DFT results

We ran DFT-r2SCAN on PtSi2Zr (Cmcm, #63) and found that its 4d-projected electron count per Zr site in the occupied bands is 3.2, its mean energy of the filled zirconium 4d states measured from the Fermi level is -2.69 eV, its 5d-projected electron count per Pt site in the occupied bands is 8.9, its mean energy of the filled platinum 5d states measured from the Fermi level is -5.20 eV, its 3p-projected electron count per Si site in the occupied bands is 2.9 and its mean energy of the filled silicon 3p states measured from the Fermi level is -4.89 eV. We ran r²SCAN+U on MgMn2(BO3)2 (R-3) and found that its 3d-projected electron count per Mn site in the occupied bands is 5.2, its centre of gravity of the occupied Mn 3d states with respect to the top of the valence band is -2.35 eV, its 2p-projected electron count per B site in the occupied bands is 1.0, its centre of gravity of the occupied B 2p states with respect to the top of the valence band is -5.52 eV, its 2p-projected electron count per O site in the occupied bands is 5.1 and its centre of gravity of the occupied O 2p states with respect to the top of the valence band is -3.86 eV. When Cu2RhSn4 (R-3m, #166) is calculated with DFT-r2SCAN, the 4d-projected electron count per Rh site in the occupied bands is 8.5, the mean energy of the filled rhodium 4d states measured from the Fermi level is -2.58 eV, the 3d-projected electron count per Cu site in the occupied bands is 9.7, the mean energy of the filled copper 3d states measured from the Fermi level is -3.62 eV, the 5s-projected electron count per Sn site in the occupied bands is 1.5 and the mean energy of the filled tin 5s states measured from the Fermi level is -7.36 eV. We ran r²SCAN+rVV10 on PuP2O6F2 (C2/m) and found that its 2p-projected electron count per O site in the occupied bands is 4.9, its centre of gravity of the occupied O 2p states with respect to the top of the valence band is -3.36 eV, its 2p-projected electron count per F site in the occupied bands is 5.5 and its centre of gravity of the occupied F 2p states with respect to the top of the valence band is -5.66 eV. We ran DFT-r2SCAN on Al3SZr5 (P6_3/mcm, #193) and found that its 4d-projected electron count per Zr site in the occupied bands is 3.1, its mean energy of the filled zirconium 4d states measured from the Fermi level is -1.78 eV, its 3p-projected electron count per Al site in the occupied bands is 2.4, its mean energy of the filled aluminum 3p states measured from the Fermi level is -1.77 eV, its 3p-projected electron count per S site in the occupied bands is 4.4 and its mean energy of the filled sulfur 3p states measured from the Fermi level is -5.62 eV. When NbO8TlV2 (Pnma, #62) is calculated with DFT-r2SCAN, the 3d-projected electron count per V site in the occupied bands is 2.9, the centre of gravity of the occupied V 3d states with respect to the top of the valence band is -3.00 eV, the 2p-projected electron count per O site in the occupied bands is 4.8 and the centre of gravity of the occupied O 2p states with respect to the top of the valence band is -2.10 eV. We ran r²SCAN+rVV10 on KS2 (I-42d) and found that its 3p-projected electron count per K site in the occupied bands is 6.0, its centre of gravity of the occupied K 3p states with respect to the top of the valence band is -13.07 eV, its 3p-projected electron count per S site in the occupied bands is 4.5 and its centre of gravity of the occupied S 3p states with respect to the top of the valence band is -2.70 eV. We ran DFT-r2SCAN on BHf3N3Zr (Pm-3m, #221) and found that its 2p-projected electron count per N site in the occupied bands is 4.1 and its mean energy of the filled nitrogen 2p states measured from the Fermi level is -5.16 eV. We ran r²SCAN+rVV10 on CaIn2SnTe4 (P2/m, #10) and found that its 5s-projected electron count per In site in the occupied bands is 1.5, its mean energy of the filled indium 5s states measured from the Fermi level is -4.42 eV, its 5p-projected electron count per In site in the occupied bands is 1.5, its 5s-projected electron count per Sn site in the occupied bands is 1.8, its mean energy of the filled tin 5s states measured from the Fermi level is -6.30 eV and its 5p-projected electron count per Sn site in the occupied bands is 2.0. When Ge2RhSiSr (I4mm, #107) is calculated with DFT-r2SCAN, the 3p-projected electron count per Si site in the occupied bands is 2.8 and the mean energy of the filled silicon 3p states measured from the Fermi level is -3.20 eV. We ran r²SCAN+rVV10 on Sr2PdCuSb2 (P-6m2) and found that its 4d-projected electron count per Pd site in the occupied bands is 9.5, its mean energy of the filled palladium 4d states measured from the Fermi level is -2.63 eV, its 3d-projected electron count per Cu site in the occupied bands is 9.8, its mean energy of the filled copper 3d states measured from the Fermi level is -2.74 eV, its 5s-projected electron count per Sb site in the occupied bands is 1.7 and its mean energy of the filled antimony 5s states measured from the Fermi level is -9.29 eV. We ran r²SCAN+U+rVV10 on Fe2OsCl8 (P1) and found that its 3d-projected electron count per Fe site in the occupied bands is 6.2, its centre of gravity of the occupied Fe 3d states with respect to the top of the valence band is -3.70 eV, its 5d-projected electron count per Os site in the occupied bands is 6.1, its centre of gravity of the occupied Os 5d states with respect to the top of the valence band is -3.31 eV, its 3p-projected electron count per Cl site in the occupied bands is 5.4 and its centre of gravity of the occupied Cl 3p states with respect to the top of the valence band is -3.19 eV. When La12ScSn3 (P4/mmm, #123) is calculated with DFT-r2SCAN, the 5s-projected electron count per Sn site in the occupied bands is 1.4, the mean energy of the filled tin 5s states measured from the Fermi level is -7.08 eV, the 5p-projected electron count per Sn site in the occupied bands is 2.9 and the mean energy of the filled tin 5p states measured from the Fermi level is -1.86 eV. We ran DFT-r2SCAN on Cu2Te3Ti (C2/m, #12) and found that its 3d-projected electron count per Cu site in the occupied bands is 9.8, its mean energy of the filled copper 3d states measured from the Fermi level is -3.05 eV, its 3d-projected electron count per Ti site in the occupied bands is 2.8, its mean energy of the filled titanium 3d states measured from the Fermi level is -2.31 eV, its 5s-projected electron count per Te site in the occupied bands is 1.8 and its mean energy of the filled tellurium 5s states measured from the Fermi level is -11.74 eV. When Co2FeTi (P4/mmm, #123) is calculated with DFT-r2SCAN, the 3d-projected electron count per Ti site in the occupied bands is 3.0, the mean energy of the filled titanium 3d states measured from the Fermi level is -2.69 eV, the 3d-projected electron count per Fe site in the occupied bands is 6.6, the mean energy of the filled iron 3d states measured from the Fermi level is -3.71 eV, the 3d-projected electron count per Co site in the occupied bands is 7.8 and the mean energy of the filled cobalt 3d states measured from the Fermi level is -2.90 eV. When BrF6Na (R-3, #148) is calculated with DFT-r2SCAN, the 4p-projected electron count per Br site in the occupied bands is 2.1, the centre of gravity of the occupied Br 4p states with respect to the top of the valence band is -7.02 eV, the 2p-projected electron count per F site in the occupied bands is 5.4 and the centre of gravity of the occupied F 2p states with respect to the top of the valence band is -2.56 eV. We ran DFT-r2SCAN on CsPtAtO6 (P312) and found that its 2p-projected electron count per O site in the occupied bands is 4.8 and its centre of gravity of the occupied O 2p states with respect to the top of the valence band is -2.83 eV. We ran DFT-r2SCAN on SrAg2In2 (Pnma) and found that its 4d-projected electron count per Ag site in the occupied bands is 9.8, its mean energy of the filled silver 4d states measured from the Fermi level is -5.10 eV, its 5s-projected electron count per In site in the occupied bands is 1.4, its mean energy of the filled indium 5s states measured from the Fermi level is -5.45 eV, its 5p-projected electron count per In site in the occupied bands is 2.6 and its mean energy of the filled indium 5p states measured from the Fermi level is -2.34 eV. We ran DFT-r2SCAN on Cu3KS2 (C2/m, #12) and found that its 3p-projected electron count per K site in the occupied bands is 6.0, its centre of gravity of the occupied K 3p states with respect to the top of the valence band is -14.81 eV, its 3d-projected electron count per Cu site in the occupied bands is 9.8, its centre of gravity of the occupied Cu 3d states with respect to the top of the valence band is -2.64 eV, its 3p-projected electron count per S site in the occupied bands is 5.1 and its centre of gravity of the occupied S 3p states with respect to the top of the valence band is -4.23 eV. We ran r²SCAN+rVV10 on C15H11NO4S (P-1) and found that its 2p-projected electron count per N site in the occupied bands is 4.3, its centre of gravity of the occupied N 2p states with respect to the top of the valence band is -4.68 eV, its 3p-projected electron count per S site in the occupied bands is 1.6 and its centre of gravity of the occupied S 3p states with respect to the top of the valence band is -7.12 eV. When Al2Hf3InNiRh2 (Amm2, #38) is calculated with DFT-r2SCAN, the 5d-projected electron count per Hf site in the occupied bands is 2.9, the mean energy of the filled hafnium 5d states measured from the Fermi level is -2.57 eV, the 3d-projected electron count per Ni site in the occupied bands is 8.9, the mean energy of the filled nickel 3d states measured from the Fermi level is -2.14 eV, the 4d-projected electron count per Rh site in the occupied bands is 8.3 and the mean energy of the filled rhodium 4d states measured from the Fermi level is -3.07 eV. When Lu2O5Ti (Pnma, #62) is calculated with DFT-r2SCAN, the 5d-projected electron count per Lu site in the occupied bands is 1.2, the centre of gravity of the occupied Lu 5d states with respect to the top of the valence band is -2.74 eV, the 4f-projected electron count per Lu site in the occupied bands is 14, the centre of gravity of the occupied Lu 4f states with respect to the top of the valence band is -1.74 eV, the 3d-projected electron count per Ti site in the occupied bands is 2.0 and the centre of gravity of the occupied Ti 3d states with respect to the top of the valence band is -3.30 eV. When C6H4Cl2CuN2 (P2_1/c, #14) is calculated with r²SCAN+rVV10, the 1s-projected electron count per H site in the occupied bands is 0.7, the centre of gravity of the occupied H 1s states with respect to the top of the valence band is -6.37 eV, the 3p-projected electron count per Cl site in the occupied bands is 5.6 and the centre of gravity of the occupied Cl 3p states with respect to the top of the valence band is -2.33 eV. We ran r²SCAN+rVV10 on InHfSe2 (R3m) and found that its 5s-projected electron count per In site in the occupied bands is 1.7, its mean energy of the filled indium 5s states measured from the Fermi level is -4.30 eV, its 5p-projected electron count per In site in the occupied bands is 1.3, its 5d-projected electron count per Hf site in the occupied bands is 2.8, its 4p-projected electron count per Se site in the occupied bands is 4.5 and its mean energy of the filled selenium 4p states measured from the Fermi level is -4.01 eV. When In3RhY2 (Pmm2, #25) is calculated with DFT-r2SCAN, the 4d-projected electron count per Y site in the occupied bands is 2.0, the mean energy of the filled yttrium 4d states measured from the Fermi level is -2.15 eV, the 4d-projected electron count per Rh site in the occupied bands is 8.4, the mean energy of the filled rhodium 4d states measured from the Fermi level is -2.08 eV, the 5s-projected electron count per In site in the occupied bands is 1.1 and the mean energy of the filled indium 5s states measured from the Fermi level is -6.10 eV. We ran DFT-r2SCAN on TaZn8 (I4/mmm, #139) and found that its 5d-projected electron count per Ta site in the occupied bands is 5.1, its mean energy of the filled tantalum 5d states measured from the Fermi level is -2.26 eV, its 3d-projected electron count per Zn site in the occupied bands is 10 and its mean energy of the filled zinc 3d states measured from the Fermi level is -7.91 eV. We ran r²SCAN+rVV10 on Cl6KNaTe (P312, #149) and found that its 3p-projected electron count per K site in the occupied bands is 6.0, its centre of gravity of the occupied K 3p states with respect to the top of the valence band is -11.74 eV, its 5s-projected electron count per Te site in the occupied bands is 2.0, its centre of gravity of the occupied Te 5s states with respect to the top of the valence band is -10.30 eV, its 5p-projected electron count per Te site in the occupied bands is 2.5 and its 3p-projected electron count per Cl site in the occupied bands is 5.5. We ran r²SCAN+rVV10 on Cl6Cs2NaTb (Fm-3m, #225) and found that its 5p-projected electron count per Cs site in the occupied bands is 6.0, its centre of gravity of the occupied Cs 5p states with respect to the top of the valence band is -5.81 eV, its 5d-projected electron count per Tb site in the occupied bands is 1.7, its 3p-projected electron count per Cl site in the occupied bands is 5.6 and its centre of gravity of the occupied Cl 3p states with respect to the top of the valence band is -0.97 eV. We ran DFT-r2SCAN on HfSe (I4_1md, #109) and found that its 5d-projected electron count per Hf site in the occupied bands is 3.2, its mean energy of the filled hafnium 5d states measured from the Fermi level is -3.55 eV, its 4p-projected electron count per Se site in the occupied bands is 4.4 and its mean energy of the filled selenium 4p states measured from the Fermi level is -5.79 eV. When C12H12NaO12Y (C2221) is calculated with r²SCAN+rVV10, the 4d-projected electron count per Y site in the occupied bands is 1.2, the centre of gravity of the occupied Y 4d states with respect to the top of the valence band is -4.09 eV, the 1s-projected electron count per H site in the occupied bands is 0.5, the centre of gravity of the occupied H 1s states with respect to the top of the valence band is -5.89 eV, the 2p-projected electron count per C site in the occupied bands is 2.4 and the centre of gravity of the occupied C 2p states with respect to the top of the valence band is -4.95 eV. When GaPd6Sn (P4/mmm, #123) is calculated with DFT-r2SCAN, the 4d-projected electron count per Pd site in the occupied bands is 9.3, the mean energy of the filled palladium 4d states measured from the Fermi level is -2.65 eV, the 4s-projected electron count per Ga site in the occupied bands is 1.2, the mean energy of the filled gallium 4s states measured from the Fermi level is -6.30 eV, the 4p-projected electron count per Ga site in the occupied bands is 1.9 and the mean energy of the filled gallium 4p states measured from the Fermi level is -3.78 eV. We ran r²SCAN+rVV10 on Sn3SeS3 (P21/m) and found that its 5s-projected electron count per Sn site in the occupied bands is 1.6, its mean energy of the filled tin 5s states measured from the Fermi level is -6.74 eV, its 5p-projected electron count per Sn site in the occupied bands is 1.9, its 4p-projected electron count per Se site in the occupied bands is 4.5, its mean energy of the filled selenium 4p states measured from the Fermi level is -3.32 eV and its 3p-projected electron count per S site in the occupied bands is 4.6.